r2SCAN run on ordered Sn₀.₅Si₀.₅O₂ (P321) finished: reciprocal of the direction-averaged inverse hole effective mass = 1.315 m₀, energy relative to the ordered P63 structure = 4.120 meV per atom
r2SCAN run on ZnZrO₃ (R3c) (remark: doubtful) finished: reciprocal of the direction-averaged inverse hole effective mass = 2.934 m₀
r²SCAN+D3(BJ) run on LiH3O2 (C2/m), -0.75% biaxial strain in the (001) plane (remark: doubtful) finished: reciprocal of the direction-averaged inverse hole effective mass = 3.096 m₀
rev-vdW-DF2 run on P₂SSe₂ (C2/m), at a pressure of 0.5 GPa (remark: doubtful: the gap is so narrow that the bands may be inverted) finished: reciprocal of the direction-averaged inverse hole effective mass = 0.305 m₀
r²SCAN+D3(BJ) run on C40H24S2 (P-1), at 3 GPa (remark: doubtful: the cell isn't fully relaxed) finished: reciprocal of the direction-averaged inverse hole effective mass = 0.596 m₀
PBEsol run on Al₂TiO₅ (Pnnm), (010) plane strained biaxially by +3% (remark: doubtful) finished: reciprocal of the direction-averaged inverse hole effective mass = 3.242 m₀
AK13 run on CsY₂F₇ (Cmmm) (remark: doubtful) finished: reciprocal of the direction-averaged inverse hole effective mass = 3.764 m₀
PBEsol run on GaAl₄As₄Sb (Imm2), +1.5% biaxial (001) strain at constant perpendicular cell length finished: reciprocal of the direction-averaged inverse hole effective mass = 0.187 m₀, energy difference ΔE with respect to the unstrained lattice = 4.863 meV per atom, half-trace of the in-plane stress tensor (compression negative) = 2.145 GPa
r2SCAN run on BaPbHf₂O₆ (Pmm2), strained +4.5% in shear between [001] and [010] (remark: doubtful) finished: reciprocal of the direction-averaged inverse hole effective mass = 1.625 m₀
r2SCAN run on CuAlSSe (Pc), P1 site ordering, fraction of unlike pairs = 50% finished: reciprocal of the direction-averaged inverse hole effective mass = 0.711 m₀, energy relative to the ordered I212121 structure = -1.398 meV per atom
mBJ run on IrAsTe (Pca2₁) finished: reciprocal of the direction-averaged inverse hole effective mass = 0.354 m₀
r2SCAN run on LuIn2Ga2N5 (Immm) finished: reciprocal of the direction-averaged inverse hole effective mass = 0.517 m₀
r²SCAN+D3(BJ) run on GeH₄ (I4̄3m) (remark: doubtful) finished: reciprocal of the direction-averaged inverse hole effective mass = 1.139 m₀
PBEsol run on Cs₂MgCdP₂ (P4̄m2) (remark: doubtful) finished: reciprocal of the direction-averaged inverse hole effective mass = 0.587 m₀
WC run on Pb₂Cd₂SSe₃ (Cm) finished: reciprocal of the direction-averaged inverse hole effective mass = 0.444 m₀
MS2 run on 1:2 ordered perovskite Ba₃MgTa₂O₉, at a pressure of 6 GPa (remark: doubtful) finished: reciprocal of the direction-averaged inverse hole effective mass = 1.252 m₀
TASK run on C₂H₆N₁₀O₂ (P1̄), (001) plane strained biaxially by -1% (remark: doubtful) finished: reciprocal of the direction-averaged inverse hole effective mass = 5.476 m₀
TASK run on K2NiF4-type Ca₂GeO₄ (I4/mmm), +1.5% biaxial (001) strain at constant perpendicular cell length finished: reciprocal of the direction-averaged inverse hole effective mass = 1.387 m₀
r2SCAN run on akimotoite (MgSiO3) (R-3), -4.5% uniaxial strain along [1-100] finished: reciprocal of the direction-averaged inverse hole effective mass = 1.405 m₀, energy difference ΔE with respect to the unstrained lattice = 23.84 meV per atom, uniaxial stress (tension positive) = -19.28 GPa
BEEF-vdW run on LiYbS₂ (R3̄m) (remark: 4f levels left out) finished: reciprocal of the direction-averaged inverse hole effective mass = 0.898 m₀, G_H = 32.79 GPa, Hill-averaged Young's modulus = 81.75 GPa, C11 = 123.2 GPa, C12 = 32.56 GPa
r²SCAN+rVV10 run on 2H-MoTe₂, (112̄0) plane strained biaxially by +1.5% finished: reciprocal of the direction-averaged inverse hole effective mass = 1.369 m₀, energy difference ΔE with respect to the unstrained lattice = 3.074 meV per atom, half-trace of the in-plane stress tensor (compression negative) = 1.236 GPa
PBEsol run on Tl6AlGaPtO8 (F-43m) (remark: doubtful) finished: reciprocal of the direction-averaged inverse hole effective mass = 1.620 m₀
TASK run on Al2Se5 (C2/m) finished: reciprocal of the direction-averaged inverse hole effective mass = 0.871 m₀
PBEsol run on Rb₃NbO₄ (I4̄2m) finished: reciprocal of the direction-averaged inverse hole effective mass = 3.406 m₀